IGZO (InGaZnO₄) (space group P2/m, monoclinic), Oᵢ-W_In, with its cations ordered, on the In site with 6 O neighbours at a mean 2.19 Å, net spin 0 μB at charge +1 and 1 μB at charge 0, in a metastable form at charge +1 by r2SCAN (remark: one charge would lose its carrier to a band; such energies were too low in their lab check) -> E_opt (vertical), electron photoionization to the conduction band from charge 0 0.74 eV, vertical emission energy for recombination of a valence band hole with the defect in charge state 0 1.05 eV
gas-phase ion-pair formation e⁻ + AlCl2(NEt2) → AlCl2⁻ + NEt2⁺ (rearranged) + e⁻ by CCSD(T)//ωB97X-D3(BJ) (remark: not checked against measurements) -> thermochemical threshold at 0 K 6.82 eV